Computed values

According to rev-vdW-DF2, Ir(cyclo[CCH2CH2CHCHCH2CH2CH])Cp adsorbed on Ir(211) has a shortest bond from adsorbate Ir to surface Ir of 2.66 Å, a shortest bond from adsorbate C to surface Ir of 2.07 Å, a longest C-C bond length within the adsorbate of 1.55 Å and a longest Ir-C bond length within the adsorbate of 2.22 Å.